{"formula": "Te diffusion along the Σ5 (310)[001] symmetric tilt grain boundary in fcc Rh", "xc": "GGA-PBEsol", "remark": "the same calculation in r2SCAN missed its lab check", "diffusion barrier of the Te_RhV_Rh pair along [001] [eV]": 1.53, "diffusion barrier of the Te_RhV_Rh pair along [1-30] [eV]": 1.56, "tellurium interstitial or interstitialcy migration barrier in the [1-30] direction [eV]": 0.73}